Calculated properties

## γ-InSe (R3m) with 6.25 % of the Se atoms substituted by P, i.e. 1.1×10²¹ P per cm³, bulk layered crystal, periodic array of neutral dopants, site beside 3 In (in its layer's lower half, along z), at the undoped r2SCAN+rVV10 lattice, site symmetry 3m, no spin-orbit coupling
HSE06 on r2SCAN+rVV10 geometries results
remark: this method missed its lab check; another form is close in energy, and other methods may prefer it
c-axis optical effective mass of the pure host with the Fermi level rigidly shifted to give the same hole density: 0.317 m_e
conductivity effective mass perpendicular to c for the undoped host with rigid bands at the same hole concentration: 1.31 m_e

## ZnO (P63mc) with B on 1.39% of the Zn sites (5.9×10²⁰ cm⁻³), periodic array of neutral dopants, at the undoped r2SCAN lattice, no spin-orbit coupling
LAK on r2SCAN geometries results
remark: the same calculation in HSE06 missed its lab check
m_opt,∥c (undoped host, RBA, matched electron concentration): 0.389 m_e
optical effective mass for E ⊥ c (pure host, rigid bands, equal electron count): 0.403 m_e